| compound | space group | method | refractive index at 589 nm (at 35° from c) | refractive index at 589 nm (nearly perpendicular to the ac plane) | refractive index at 589 nm (at 51° from a) |
|---|---|---|---|---|---|
| triclinic C<sub>2</sub>H<sub>14</sub>Cl<sub>2</sub>CuN<sub>10</sub>O<sub>14</sub> | P-1 | r²SCAN+rVV10 shifted to the HSE06 gap | 1.49 | 1.73 | 1.73 |